Calculated properties

MnPbF6 in P4/mmm
functional: DFT-PBE
mean density of states in a window of roughly ±0.2 eV centred on EF: 0.171 states/eV per atom
DOS spin polarization near EF: 39.28 %
maximum site-projected spin moment: 3.582 μB

SnH in P4_2/mmc
functional: WC
mean density of states in a window of roughly ±0.2 eV centred on EF: 0.285 states/eV per atom
mean carrier speed at the Fermi energy: 9.707 10⁵ m/s

Co2CS in Pmn21, -0.5% biaxial strain in the (010) plane
functional: DFT (LDA)
mean density of states in a window of roughly ±0.2 eV centred on EF: 0.758 states/eV per atom

Ni3PtSiGe3 in Pm, under biaxial strain of -3% in the (001) plane
functional: SCAN
mean density of states in a window of roughly ±0.2 eV centred on EF: 0.335 states/eV per atom

Zr2NbScH6 in Amm2, pressure: 1.5 GPa
functional: rVV10
mean density of states in a window of roughly ±0.2 eV centred on EF: 0.557 states/eV per atom

CrTaN2 in P4/mmm, under biaxial strain of +4.5% in the (001) plane
functional: DFT (LDA)
mean density of states in a window of roughly ±0.2 eV centred on EF: 0.486 states/eV per atom
mean carrier speed at the Fermi energy: 5.808 10⁵ m/s
DOS spin polarization near EF: 7.39 %
maximum site-projected spin moment: 2.382 μB

YGa2 in P6/mmm, +3% uniaxial strain along [0001]
functional: LAK
mean density of states in a window of roughly ±0.2 eV centred on EF: 0.365 states/eV per atom
mean carrier speed at the Fermi energy: 6.960 10⁵ m/s
E(ε) − E(0): 4.278 meV/atom
tension-positive uniaxial stress: 3.135 GPa

TiZrHfN3 in Imm2, (001)-plane biaxial strain: +1.5%, cell clamped out of plane
functional: rev-vdW-DF2
mean density of states in a window of roughly ±0.2 eV centred on EF: 0.404 states/eV per atom
E(ε) − E(0): 9.666 meV/atom
mean in-plane stress σ∥ (positive = tensile): 8.857 GPa

Pt5Fe3 in Pm
functional: DFT-r2SCAN
mean density of states in a window of roughly ±0.2 eV centred on EF: 0.687 states/eV per atom
DOS spin polarization near EF: -44.79 %
maximum site-projected spin moment: 3.239 μB

InAg in Pm-3m, lattice fixed to that of AgCd
functional: DFT-PBEsol
mean density of states in a window of roughly ±0.2 eV centred on EF: 0.366 states/eV per atom
mean carrier speed at the Fermi energy: 11.57 10⁵ m/s
C11: 108.3 GPa
C12: 130.3 GPa
C44: 12.71 GPa

In3PSb2 in I4/mmm
functional: AM05
mean density of states in a window of roughly ±0.2 eV centred on EF: 0.610 states/eV per atom

AuCu3-type In3Sc in Pm-3m, (111)-plane biaxial strain: -1.5%, cell clamped out of plane
functional: DFT-PBEsol
remark: doubtful
mean density of states in a window of roughly ±0.2 eV centred on EF: 0.503 states/eV per atom
mean carrier speed at the Fermi energy: 5.717 10⁵ m/s